DFT results

HISS+SOC predicts that an isolated sheet of In3GaSe4 (space group #8) (layer count 2) has a calculated band gap of 2.14 eV.
rVV10 gives an isolated sheet of AlPSiS (space group #156) (layer count 2) a calculated band gap of 1.21 eV.
DFT-HSE06 predicts that Al5As2Sb3 (space group Cm) has a calculated band gap of 1.61 eV.
r2SCAN+rVV10 gives the (001) Rh5NiIn6 surface (space group #10) (slab thickness = 20.5 Å) a calculated band gap of 0.00 eV.
r2SCAN+rVV10 gives the (111) Ni6In2N surface (space group #225) (slab thickness = 13.0 Å) a calculated band gap of 0.00 eV.
r2SCAN+SOC predicts that the (101) ScTi2Ga4 surface (space group #139) (slab thickness = 16.6 Å) has a calculated band gap of 0.00 eV.
DFT-r2SCAN gives CoNi2Ga3 (space group #123) a calculated band gap of 0.00 eV.
HISS gives the (110) Y2CuO4 surface (space group #64) (slab thickness = 4.9 Å) a calculated band gap of 0.00 eV.
DFT-HSE06 predicts that Ti3Pd4 (space group #139) has a calculated band gap of 0.00 eV.
MS-B86bl predicts that RhNi3 (space group Pm-3m) has a calculated band gap of 0.00 eV.
HSEsol predicts that the (001) indium tantalate surface (space group #12) (slab thickness = 13.2 Å) has a calculated band gap of 3.91 eV.
HSEsol gives the (110) Ag4Cu3 surface (space group #12) (slab thickness = 10.9 Å) a calculated band gap of 0.00 eV.